Simulation summary

ωB97M(2)//PBE0-D3(BJ) run on gas-phase reaction Lu(NEt2)3 → Lu(NEt2)2 + NEt2 (remark: not checked against measurements) finished: BDE_298 = 352.6 kJ/mol
ωB97M-V//PBE0-D3(BJ) run on gas-phase reaction YCl2(NCO) → YCl2 + NCO (remark: not checked against measurements) finished: BDE_298 = 516.2 kJ/mol, reaction free energy at 298 K and 1 bar = 470 kJ/mol, reaction free energy at 500 K and 1 bar = 437 kJ/mol, reaction free energy at 700 K and 1 bar = 403 kJ/mol
CCSD(T)//PBE0-D3(BJ) run on gas-phase reaction SiCl4(thf) → SiCl4 + THF, thf: tetrahydrofuran (remark: not checked against measurements; a ligand is only loosely held) finished: BDE_298 = 14.7 kJ/mol
CCSD(T)//PBE0-D3(BJ) run on gas-phase reaction SiH2(PMe3) → SiH2 + PMe3 (remark: not checked against measurements) finished: BDE_298 = 155.7 kJ/mol
ωB97M-V//PBE0-D3(BJ) run on gas-phase reaction SnH3(OH) → SnH3 + OH (remark: not checked against measurements) finished: BDE_298 = 375.9 kJ/mol, reaction free energy at 298 K and 1 bar = 335 kJ/mol, reaction free energy at 500 K and 1 bar = 307 kJ/mol, reaction free energy at 700 K and 1 bar = 280 kJ/mol
PBE0-D3(BJ) run on the gas-phase reaction GaEt3(C2H4) → GaEt3 + C2H4 (remark: this method missed its lab check; a ligand is only loosely held) finished: BDE_298 = 26.8 kJ/mol, reaction entropy at a temperature of 298 K and a pressure of 1 bar = 136 J/(mol K)
r²SCAN-D4//PBE0-D3(BJ) run on gas-phase reaction SnH2(thf) → SnH2 + THF, thf: tetrahydrofuran (remark: not checked against measurements) finished: BDE_298 = 74.5 kJ/mol
PBE0-D3(BJ) run on the gas-phase reaction Hf(NMe2)4(SMe2) → Hf(NMe2)4 + Me2S (remark: not checked against measurements) finished: BDE_298 = 39.4 kJ/mol, reaction entropy at a temperature of 298 K and a pressure of 1 bar = 185 J/(mol K)
r²SCAN-D4//PBE0-D3(BJ) run on gas-phase reaction BF3(PH3) → BF3 + PH3 (remark: this method missed its lab check; a ligand is only loosely held) finished: BDE_298 = 11.4 kJ/mol
ωB97M-V//PBE0-D3(BJ) run on gas-phase reaction YCl2 → YCl + Cl (remark: not checked against measurements) finished: BDE_298 = 474.3 kJ/mol, reaction free energy at 298 K and 1 bar = 445 kJ/mol, reaction free energy at 500 K and 1 bar = 423 kJ/mol, reaction free energy at 700 K and 1 bar = 402 kJ/mol
r²SCAN-D4//PBE0-D3(BJ) run on the gas-phase reaction AlMe2(NH2) → AlMe2 + NH2 (remark: not checked against measurements) finished: BDE_298 = 434.9 kJ/mol
CCSD(T)//PBE0-D3(BJ) run on gas-phase reaction In(SiH3)Cl2 → InCl2 + SiH3 (remark: not checked against measurements) finished: BDE_298 = 256.7 kJ/mol
PBE0-D3(BJ) run on the gas-phase reaction YCl3(SMe2) → YCl3 + Me2S (remark: not checked against measurements) finished: BDE_298 = 124.3 kJ/mol, reaction entropy at a temperature of 298 K and a pressure of 1 bar = 148 J/(mol K)
PBE0-D3(BJ) run on gas-phase reaction SnH3(SiH3) → SnH2(SiH3) + H finished: BDE_298 = 298.3 kJ/mol, reaction entropy at a temperature of 298 K and a pressure of 1 bar = 126 J/(mol K)
ωB97M(2)//PBE0-D3(BJ) run on gas-phase reaction Zn(acac)2(NH3) → Zn(acac)2 + NH3, acac: acetylacetonato (remark: not checked against measurements) finished: BDE_298 = 32.5 kJ/mol
ωB97M(2)//PBE0-D3(BJ) run on gas-phase reaction TiCl3(NHEt) → TiCl3 + NHEt (remark: not checked against measurements) finished: BDE_298 = 328.8 kJ/mol
CCSD(T)//PBE0-D3(BJ) run on gas-phase reaction AuMe(NCMe) → AuMe + MeCN, NCMe: acetonitrile finished: BDE_298 = 101.1 kJ/mol
PBE0-D3(BJ) run on the gas-phase reaction MoCl3(NMe2)2 → MoCl2(NMe2)2 + Cl (remark: a ground state's spin is unsure) finished: BDE_298 = 284.8 kJ/mol, reaction entropy at a temperature of 298 K and a pressure of 1 bar = 122 J/(mol K)
ωB97M-V//PBE0-D3(BJ) run on gas-phase reaction SnCl3(dmae) → SnCl3 + dmae, dmae: 2-dimethylaminoethoxo (remark: not checked against measurements) finished: BDE_298 = 363.5 kJ/mol, reaction free energy at 298 K and 1 bar = 299 kJ/mol, reaction free energy at 500 K and 1 bar = 254 kJ/mol, reaction free energy at 700 K and 1 bar = 211 kJ/mol
CCSD(T)//PBE0-D3(BJ) run on gas-phase reaction SeMe(NHMe) → SeMe + NHMe (remark: not checked against measurements) finished: BDE_298 = 220.7 kJ/mol
r²SCAN-D4//PBE0-D3(BJ) run on gas-phase reaction BCl2(Me-amd) → BCl(Me-amd) + Cl, Me-amd: N,N'-dimethylacetamidinato (remark: not checked against measurements) finished: BDE_298 = 422.1 kJ/mol
CCSD(T)//PBE0-D3(BJ) run on gas-phase reaction PtCl2(tmeda) → PtCl2 + tmeda, tmeda: tetramethylethylenediamine (remark: not checked against measurements; spin-orbit coupling is treated only roughly; the program warned about an electronic state) finished: BDE_298 = 339.1 kJ/mol
r²SCAN-D4//PBE0-D3(BJ) run on gas-phase reaction Ge(OtBu)2 → Ge(OtBu) + OtBu (remark: not checked against measurements) finished: BDE_298 = 368.6 kJ/mol
r²SCAN-D4//PBE0-D3(BJ) run on gas-phase reaction Li(iPr-amd) → Li + iPr-amd, iPr-amd: N,N'-diisopropylacetamidinato (remark: not checked against measurements) finished: BDE_298 = 348.9 kJ/mol
ωB97M(2)//PBE0-D3(BJ) run on the gas-phase reaction Ti(MeCp)(NEtMe)3 → Ti(MeCp)(NEtMe)2 + NEtMe (remark: not checked against measurements) finished: BDE_298 = 296.2 kJ/mol
PBE0-D3(BJ) run on gas-phase reaction Y(dmap)3 → Y(dmap)2 + dmap, dmap: 1-dimethylamino-2-propoxo (remark: not checked against measurements; the functionals disagree widely) finished: BDE_298 = 504.4 kJ/mol, reaction entropy at a temperature of 298 K and a pressure of 1 bar = 222 J/(mol K)
PBE0-D3(BJ) run on gas-phase reaction Mg(acac)2 → Mg(acac) + acac, acac: acetylacetonato (remark: not checked against measurements) finished: BDE_298 = 509.1 kJ/mol, reaction entropy at a temperature of 298 K and a pressure of 1 bar = 214 J/(mol K)
PBE0-D3(BJ) run on gas-phase reaction BHEt2 → BEt2 + H (remark: not checked against measurements) finished: BDE_298 = 414.0 kJ/mol, reaction entropy at a temperature of 298 K and a pressure of 1 bar = 116 J/(mol K)
PBE0-D3(BJ) run on gas-phase reaction Ru(vtms)(CO)4 → Ru(vtms)(CO)3 + CO, vtms: vinyltrimethylsilane (remark: this method missed its lab check) finished: BDE_298 = 132.3 kJ/mol, reaction entropy at a temperature of 298 K and a pressure of 1 bar = 145 J/(mol K)
r²SCAN-D4//PBE0-D3(BJ) run on gas-phase reaction Zr(OMe)4(SMe2) → Zr(OMe)4 + Me2S (remark: not checked against measurements) finished: BDE_298 = 41.2 kJ/mol
ωB97M-V//PBE0-D3(BJ) run on gas-phase reaction ZnMe2(NH2Me) → ZnMe2 + MeNH2 (remark: not checked against measurements) finished: BDE_298 = 33.0 kJ/mol, reaction free energy at 298 K and 1 bar = -6 kJ/mol, reaction free energy at 500 K and 1 bar = -34 kJ/mol, reaction free energy at 700 K and 1 bar = -62 kJ/mol
PBE0-D3(BJ) run on gas-phase reaction PMe2 → PMe + Me finished: BDE_298 = 284.6 kJ/mol, reaction entropy at a temperature of 298 K and a pressure of 1 bar = 145 J/(mol K)